Computed values

formula & space group & method & formation energy per atom [eV atom⁻¹] & experiment \\
\hline
ordered Si$_{0.25}$Ge$_{0.75}$O$_{2}$ & Immm, #71 & DFT (PBEsol) & -2.03 & - \\
ordered Zr$_{0.75}$Hf$_{0.25}$N & Cmmm, #65 & DFT (PBE) & -1.77 & - \\
β′-CuZn & - & PET-OMAD-S (machine-learned potential) & -0.11 & formation enthalpy = -23.45 kJ/mol, or -0.1215 eV/atom (β′, 298 K) \\
Ba$_{3}$Al$_{3}$SiGe$_{2}$H$_{3}$ & R3, #146 & DFT (PBEsol) & -0.55 & - \\